We ran r2SCAN on an O atom (bonded to 1 In, 1 Ga and 2 Zn; 3.93 Å from the defect) at interstitial H (charge +1; as a hydroxyl; nearest metals Zn at 2.5 Å, Zn at 2.5 Å, Zn at 2.6 Å, In at 2.7 Å and In at 3.2 Å) in amorphous In-Ga-Zn oxide (In:Ga:Zn = 2:1:3) (remark: such values missed their lab check; a learned potential made the glass; includes a lasting rearrangement of the glass) and found that its ¹⁷O quadrupole coupling C_Q (eQV_zz/h) is 3.32 MHz and its ηQ is 0.22.
We ran HSE06 on r²SCAN geometries on an O atom (bonded to 1 Ga and 2 Zn; 2.79 Å from the defect) at an O vacancy holding one H (charge -1; as H on metal; the missing O was bonded to 1 Ga and 2 Zn; nearest metals Zn at 1.3 Å, Zn at 2.0 Å, Ga at 2.7 Å, Ga at 3.2 Å and Ga at 3.4 Å) in Ga-Zn-O in the amorphous phase (Ga:Zn at. ratio 1:2) (remark: such values missed their lab check; a learned potential made the glass; metals trap two of the electrons, and in HSE06 such forms are almost never as stable as charge +1) and found that its ¹⁷O quadrupole coupling C_Q (eQV_zz/h) is 4.72 MHz.
When a cluster of 4 Pd atoms on a single layer of 1T-SnS2 (most stable configuration found, no reaction with the surface) is calculated with PBEsol (remark: the same calculation in r2SCAN+rVV10 missed its lab check; rests on an intact structure that is metastable against reacting with the surface; the flat form isn't level), the energy released per atom when isolated adatoms aggregate into the cluster (positive if exothermic) is -0.28 eV, the dissociation energy for loss of one atom as an isolated adatom is -0.25 eV, the formation energy per atom with respect to bulk metal is 0.84 eV, the per-atom atomisation energy of the adsorbed cluster into gas-phase atoms, leaving the clean slab is 3.60 eV and the energy required to break up into separate 2- and 2-atom clusters on the surface is 0.17 eV.
When a regular As–As bond with an extra O near the interface of As-terminated GaAs(001) capped by Al2O3 (distance from interface 1 1.0 Å, within GaAs, upper (001) face ending in As and adjoining Al2O3) is calculated with HISS (remark: one site in one model; the passivant doesn't stay bonded at the defect; includes a wider rearrangement of the stack; not checked against measurements), the binding energy with respect to free atomic oxygen for a Fermi level at the GaAs conduction-band edge (positive means favourable) is 6.30 eV.
When substitutional zirconium in cubic diamond (C) (spin magnetic moments of 1 and 0 μB in charge states +1 and 0, respectively) is calculated with r²SCAN + one-dimensional multiphonon theory with HSE06 coupling (remark: such values missed their lab check badly, and real capture can be far faster), the direct non-radiative multiphonon capture cross-section for holes at room temperature, defect initially in charge state 0 is 1.1e-14 cm².
We ran r²SCAN on HSE06 geometries on oxygen-site fluorine paired with gallium-site titanium in beta-Ga2O3 (charge +1, spin 1/2, on the O site with 3 Ga at a mean 1.91 Å and the Ga site with 6 O at a mean 2.00 Å, about C1 symmetry, nucleus: Ga with 4 O at 1.83 to 1.88 Å, 3.45 Å from the atom with the most spin) and found that its ⁶⁹Ga quadrupole coupling constant is 18.2 MHz and its integrated spin magnetization in the atom's Voronoi volume is 0.002 electrons.
We ran PBEsol on the band of the antisymmetric deformation of CH3 bonded to C (12 modes per cell) at the reacting site after the step O-H* + Hf(OiPr)4 → O-Hf(OiPr)3* + iPrOH on α-cristobalite SiO2(101) with a single-silanol density of 4.9 nm⁻² (cell area 1.6 nm²) (remark: not checked against measurements; another conformer than in r2SCAN+rVV10; the product may have lower forms; rough, from few k-points) and found that its in-plane IR intensity per cell (x + y) is 32 km/mol.
When N on O's site next to a vacancy of Al in rhombohedral LaAlO3 (R-3c) (charge +2, C1 symmetry, atom: the defect's N, with 2 O and 3 La as neighbours) is calculated with r2SCAN, the Einstein frequency along the stiffest axis (all other atoms fixed) is 974 cm-1, the Einstein-oscillator wavenumber ν̃_E for one atom vibrating along its second-stiffest axis in an otherwise rigid lattice is 952 cm-1 and the Einstein wavenumber along the softest principal axis (all other atoms fixed) is 393 cm-1.
When an O vacancy occupied by a single H atom in amorphous In-Si-Zn-O (In:Si:Zn = 3:1:2) is calculated with HSE06 (relaxed in HSE06) (remark: a learned potential made the glass; not checked against measurements), the spread (1σ) over sites in the reaction energy per H of H2 gas filling the vacancy, with charge 0 empty and +1 filled and the Fermi energy at the CBM is 0.59 eV and the spread (1σ) over sites in the reaction energy per H of H2 gas filling the vacancy, with charge +2 empty and +1 filled and the Fermi energy at the CBM is 0.36 eV.
When the reaction Ti(N(CH3)2)2Cl* → Ti(N(CH3)2)Cl* + N(CH3)2* on N/Ti-terminated TiN(100) is calculated with harmonic transition-state theory on RPBE//rev-vdW-DF2, the 200 °C forward rate constant, log10(k/s⁻¹) is -2.0, the 300 °C forward rate constant, log10(k/s⁻¹) is 0.7, the 400 °C forward rate constant, log10(k/s⁻¹) is 2.6 and the log10(k_rev/s⁻¹) at 300 °C, per site at unit coverages is 3.6.
When gaseous RuHCl2I(CO)2 is calculated with ωB97M-V//ωB97X-D3(BJ), the E(triplet) − E(singlet) is 24.3 kJ/mol.
We ran r²SCAN ΔSCF on HSE06 geometries on an Al atom (bonded to 3 O at 1.75 to 1.77 Å and 1 N at 1.88 Å; bonded to the added N; 1.8 Å into the amorphous Al2O3 from the interface) at an O vacancy with 2 N in place of 2 O beside it (charge +3; spin moment 1 μB; 0.5 Å into the amorphous Al2O3 from the interface) in a stack of a-Al2O3 on a-InGaZnO4 (remark: atoms' shifts narrowly missed their lab check; one small model of the interface; the mean of any spin-split line; includes a wider rearrangement of the stack; an unsure alignment; atoms move off their sites; the frozen core made Al's shifts 12% off in test molecules) and found that its Al 2p core-level shift relative to the same atom in the defect-free structure is 0.55 eV.
We ran r2SCAN on an O atom (bonded to 4 In; to 3 In and 1 Ga without the defect; 2.18 Å from the defect) at an O vacancy with one H 2.8 Å away (charge -1; as H on metal; the missing O was bonded to 3 In and 1 Ga; the metals nearest to the vacant site are Ga at 1.4 Å, In at 2.0 Å, In at 2.5 Å, In at 3.6 Å and Ga at 3.9 Å) in a-InGaZnO (In:Ga:Zn = 3:1:1) (remark: not checked against measurements; a learned potential made the glass; metals trap two of the electrons, and in HSE06 such forms are almost never as stable as charge +1; without the cell's charged background, about 0.2 eV higher per unit of positive charge; with the core hole its sign may differ) and found that its O 1s BE shift (initial state only) vs. mean O BE of the defect-free film is -0.25 eV and its ΔEB(O 1s, initial state) with respect to the same site in the defect-free cell is -0.24 eV.
We ran RPBE//rev-vdW-DF2 on the reaction H2O2* → 2 OH* on Ir(111) precovered with 1.9 (MeCp) per nm² (surface cell area 1.61 nm²) (remark: no saddle was found on the path; the clean surface's cell may differ in width) and found that its ΔE_max of the proposed path (covered − clean surface, gas-phase reference) is -0.05 eV.
We ran transition-state theory on r²SCAN+rVV10 on the etch step (*N)2SiF2 + HF(g) → (*N)SiF3 + *NH (HF breaking the Si-N back bond, with a neighbouring group of the surface as the proton's relay; once the site has reacted with 1 HF) on a-Si3N4 (NH2 areal density = 4.3 nm⁻², NH areal density = 4.3 nm⁻²) (cleavage of the 1.73 Å bond of the Si initially coordinated by F at 1.59 and 1.60 Å and N at 1.72 and 1.73 Å, cell area 1.16 nm²) (remark: this method missed its lab check on barriers; its edge-sharing tetrahedra may be unusually reactive; one patch of a glass that a learned potential made; one site of one small amorphous model; the surface is metastable, as it has a lower form) and found that its log10 of the elementary-step rate per free surface site in s⁻¹ from the gas at p = 1 Torr and T = 250 °C is 0.6, its log10 of the elementary-step rate per free surface site in s⁻¹ from the gas at p = 1 Torr and T = 600 °C is 1.7, its log10 of the rate constant in s⁻¹ for passage from the adsorbed state through the TS at 25 °C is -4.8, its log10 of the rate constant in s⁻¹ for passage from the adsorbed state through the TS at 250 °C is 3.0 and its log10 of the rate constant in s⁻¹ for passage from the adsorbed state through the TS at 600 °C is 7.2.
We ran HSE06 (relaxed in HSE06) on an O vacancy in amorphous In2O3 (in cells of 150 atoms) (mean over sites, Fermi level at the conduction band minimum, against ½O2) (remark: a learned potential made the glass; not checked against measurements) and found that its defect formation energy, q = +2 is 1.33 eV.